| compound | symmetry | case | functional | remark | surface energy [J/m²] |
|---|---|---|---|---|---|
| Sn4Co (010) | Ccce | 5.7 Å thick film | vdW-DF3-opt1 | doubtful: it includes the strain energy of another functional's geometry | 0.64 |
| Al2InNAs2 (11-20) | P3m1 | 7.7 Å thick film | r²SCAN | - | 0.73 |
| KRb2At3 (11-20) | P-3m1 | 5.2 Å thick film | HSE | - | 0.13 |
| SnAu (100) | Pnma | 8.7 Å thick film | r²SCAN | - | 0.65 |
| AgTeI | C2/m | (110) surface, 11.7 Å film | HISS+SOC | doubtful: it includes the strain energy of another functional's geometry | 0.31 |
| CsMnBiCl6 | P312 | (11-20) surface, 6.8 Å film | GGA-PBEsol | - | 0.10 |
| Sc6IrAs2 | P-62m | (10-10) surface, 6.3 Å film | LDA | doubtful: it includes the strain energy of another functional's geometry | 1.27 |
| PdPt2Ge4 (11-20) | R-3m | 6.0 Å thick film | GGA-PBEsol | - | 1.05 |
| Cu2MoTi5 (100) | I4/mmm | 6.7 Å thick film | r²SCAN | - | 2.05 |
| Ni2SnSe3 (0001) | P-3m1 | 5.1 Å thick film | WC | doubtful: it includes the strain energy of another functional's geometry | 0.43 |
| WNb8 (110) | I4/mmm | 13.8 Å thick film | PET-OMAD-S (machine-learned potential) | - | 2.15 |
| NaPbIrH6 | F-43m | (110) surface, 7.8 Å film | HSE | - | 0.25 |
| Nb2CaO6 (010) | C2/m | 7.6 Å thick film | r²SCAN | - | 0.95 |
| PtCoSr2O6 (100) | I4/m | 7.9 Å thick film | LDA | doubtful: it includes the strain energy of another functional's geometry | 1.40 |
| NiRb2Cl5 (100) | I4mm | 10.5 Å thick film | PET-OMat-S (machine-learned potential) | - | 0.11 |
| SnAg5 (100) | C2/m | 9.5 Å thick film | GGA-PBEsol | - | 0.85 |